Crystal & System & Method & Remark & Result \\
\hline
Ir(111), with a quarter layer of O in fcc hollows (2×2) & Ga atom (in CH3Ga; bonded to C, and to 3 Ir of the surface) of reacted GaMe3 (split into CH3Ga (on Ir) and 2 × CH3 (on Ir)), coverage 0.98 per nm² & r2SCAN+rVV10 & other products may be lower & bond length Ga-C 1.93 Å; shortest bond length Ga-Ir (to the surface) 2.49 Å; longest bond length Ga-Ir (to the surface) 2.52 Å; height above the adsorbate-free surface's top heavy atom 0.8 Å \\
bare Si(100), with buckled dimers (p(2×2)) & Ga atom (in C2H6Ga; bonded to 2 C, and to Si of the surface) of reacted GaMe3 (split into C2H6Ga (on Si) and CH3 (on Si)), coverage 0.85 per nm² & r2SCAN+rVV10 & other products may be lower & bond length Ga-C 1.96 Å; bond length Ga-Si (to the surface) 2.38 Å; height above the adsorbate-free surface's top heavy atom 1.7 Å \\
pristine RuAl (110) facet & Ga atom (in C2H5Ga; bonded to C, and to 2 Ru and 2 Al of the surface) of reacted GaEt3 (split into C2H5Ga (on Al and Ru) and 2 × C2H5 (on Ru)), adsorbate coverage of 1.00 per nm² & r2SCAN+rVV10 & other products may be lower & bond length Ga-C 1.98 Å; shortest bond length Ga-Ru (to the surface) 2.44 Å; longest bond length Ga-Ru (to the surface) 2.46 Å; shortest bond length Ga-Al (to the surface) 2.81 Å; longest bond length Ga-Al (to the surface) 2.82 Å; height above the adsorbate-free surface's top heavy atom 1.9 Å \\